With RPBE, we obtain for LaVZn2 [P4/mmm] (on the lattice of LaMnZn2) a Fermi-surface average of v_F of 2.518 10⁵ m/s, a DOS spin polarization near E_F of 19.55 % and a max. atomic spin moment m_s of 1.359 μB.

Calculations on InGaNSb [P3m1] (-1% biaxial strain in the (0001) plane) with LDA (remark: doubtful) yield a Fermi-surface average of v_F of 4.410 10⁵ m/s and a total energy per atom referenced to zero strain of 2.028 meV/atom.

Calculations on TaVC2 [P-6m2] with optB88-vdW (remark: doubtful) yield a Fermi-surface average of v_F of 3.549 10⁵ m/s.

Calculations on MgGePBi [R3m] (uniaxially strained by -1.6% along [1-100]) with PBE+SOC yield a Fermi-surface average of v_F of 6.955 10⁵ m/s.

Calculations on B2 PdMg with optB88-vdW (remark: doubtful) yield a Fermi-surface average of v_F of 6.461 10⁵ m/s.

With LDA, we obtain for AlCuNb2 [Pmmm] (ε_biax = +1% in the (001) plane) (remark: doubtful) a Fermi-surface average of v_F of 3.435 10⁵ m/s.

Calculations on hcp Cd [P63/mmc] (+2% biaxial strain in the (0001) plane, other dimensions held) with AM05 (remark: doubtful) yield a Fermi-surface average of v_F of 11.91 10⁵ m/s.

Calculations on α-Mg (P = 6 GPa) with GGA-PBE yield a Fermi-surface average of v_F of 10.07 10⁵ m/s.

With GGA-PBE, we obtain for L12 Pt3Pd (applied [110]–[001] shear of +3.6%) (remark: doubtful) a Fermi-surface average of v_F of 2.796 10⁵ m/s.

With GGA-PBE, we obtain for CuSrOS [Pmmm] a Fermi-surface average of v_F of 5.130 10⁵ m/s.

With revPBE, we obtain for SnIn3 [Cmmm] (ε_biax = +1.5% in the (010) plane) (remark: doubtful) a Fermi-surface average of v_F of 9.535 10⁵ m/s.

Calculations on Ga2Th [P6/mmm] (ε_biax = +1.5% in the (0001) plane) with LDA (remark: doubtful) yield a Fermi-surface average of v_F of 4.193 10⁵ m/s.

With GGA-PBE, we obtain for L12 PdAu3 [Pm-3m] a Fermi-surface average of v_F of 8.035 10⁵ m/s, an orientationally averaged unscreened plasma frequency of 6.866 eV and a ρ × λ (directional average) of 9.997 10⁻¹⁶ Ω m².

With optB88-vdW, we obtain for Ga3Y [Pm-3m] (remark: doubtful) a Fermi-surface average of v_F of 6.905 10⁵ m/s.

Calculations on CuNi [Pm-3m] (P = 12 GPa) with PW91 yield a Fermi-surface average of v_F of 2.169 10⁵ m/s and a max. atomic spin moment m_s of 0.000 μB.

With LDA (VWN), we obtain for PdBi [P63/mmc] (remark: doubtful) a Fermi-surface average of v_F of 8.228 10⁵ m/s.